Calculated properties

compound  space group  system  method  result
(010) monoclinic Cu2GeS3 surface  Cc  d_slab = 5.6 Å  r2SCAN  mean distance to the nearest neighbour 2.218 Å; distance between the film's outermost nuclei 4.239 Å; shortest distance between two atoms 2.176 Å
(010) TiVSi4 surface  Amm2  d_slab = 5.2 Å  PBE  mean distance to the nearest neighbour 2.476 Å; distance between the film's outermost nuclei 3.843 Å; shortest distance between two atoms 2.407 Å
CoCu2  -  (001) film, about 11 Å thick, with Ru for the outermost Cu  PBEsol  mean distance to the nearest neighbour 2.449 Å; height between the outermost atoms 8.972 Å; distance from a replaced site to the nearest atom of the rest of the film 2.451 Å
(100) VNbO4 surface  I-4m2  d_slab = 7.7 Å  PBEsol  mean distance to the nearest neighbour 1.899 Å; distance between the film's outermost nuclei 6.248 Å; shortest distance between two atoms 1.817 Å
(100) MnP-type PdGe surface  -  d_slab = 8.8 Å  PBE  mean distance to the nearest neighbour 2.516 Å; distance between the film's outermost nuclei 7.836 Å; shortest distance between two atoms 2.476 Å
Ca2NI  R-3m  (11-20) surface, 3.8 Å film  PBEsol  mean distance to the nearest neighbour 2.460 Å; distance between the film's outermost nuclei 2.885 Å; shortest distance between two atoms 2.206 Å
(100) Co3Al8 surface  C2/m  d_slab = 4.0 Å  LDA  mean distance to the nearest neighbour 2.352 Å; distance between the film's outermost nuclei 2.904 Å; shortest distance between two atoms 2.266 Å
ScS  -  (001) film, about 8 Å thick, with Y for the outermost Sc  PBEsol  mean distance to the nearest neighbour 2.565 Å; height between the outermost atoms 5.945 Å; distance from a replaced site to the nearest atom of the rest of the film 2.535 Å
(10-10) WN surface  P6_3mc  d_slab = 7.5 Å  PBEsol  mean distance to the nearest neighbour 1.968 Å; distance between the film's outermost nuclei 5.910 Å; shortest distance between two atoms 1.912 Å
(110) zinc-blende ZnTe surface  -  d_slab = 12.7 Å  LDA  mean distance to the nearest neighbour 2.557 Å; distance between the film's outermost nuclei 10.98 Å; shortest distance between two atoms 2.535 Å
(110) Ga2AlAs3 surface  Cmc2_1  d_slab = 11.8 Å  r2SCAN  mean distance to the nearest neighbour 2.422 Å; distance between the film's outermost nuclei 11.31 Å; shortest distance between two atoms 2.367 Å
Cu2Al3  P-3m1  (0001) surface, 10.0 Å film  PBEsol  mean distance to the nearest neighbour 2.487 Å; distance between the film's outermost nuclei 8.527 Å; shortest distance between two atoms 2.471 Å